{"formula": "amorphous Si3N4 with 4.3 NH2 and 4.3 NH per nm²", "case": "reaction N-H* + benzaldehyde → N-(benzaldehyde·H)*, 1.16 nm² cell, gas at 10 Pa", "xc": "transition-state theory on rev-vdW-DF2//r2SCAN+rVV10", "remark": "this method missed its lab check on sticking probabilities; its edge-sharing tetrahedra may be unusually reactive; one patch of a glass that a learned potential made; the product can fall back, so it assumes a further step that takes 1 s; the slab has a lower form", "log10 of the net turnover frequency in s⁻¹ at 150 °C, neglecting competing reactions": -6.6, "log10 of the net turnover frequency in s⁻¹ at 250 °C, neglecting competing reactions": -7.8, "log10 of the net turnover frequency in s⁻¹ at 350 °C, neglecting competing reactions": -8.9, "log10 of the net turnover frequency in s⁻¹ at 450 °C, neglecting competing reactions": -9.8}
{"formula": "a-SiO₂ with a surface OH coverage of 4.1 per nm²", "case": "reaction O-H* + Ru(EtCp)(dmpd) → O-Ru(EtCp)* + Hdmpd (Ru(EtCp)(dmpd) = (2,4-dimethylpentadienyl)(ethylcyclopentadienyl)ruthenium) at a full inhibitor layer of bis(dimethylamino)dimethylsilane (bound by SiMe2(NMe2)2 + H* → SiC4H12N* + C2H7N; 2.1 per nm²), less one molecule per cell,, 1.45 nm² cell, gas at 10 Pa", "xc": "transition-state theory on r2SCAN+rVV10", "remark": "not checked against measurements; from a constrained structure, not a true saddle; one patch of a glass that a learned potential made; the reference layer relaxed to a lower form; the slab has a lower form; with estimated vibrations", "log10 of the net turnover frequency in s⁻¹ at 150 °C, neglecting competing reactions": -8.5, "log10 of the net turnover frequency in s⁻¹ at 250 °C, neglecting competing reactions": -6.0, "log10 of the net turnover frequency in s⁻¹ at 350 °C, neglecting competing reactions": -4.6}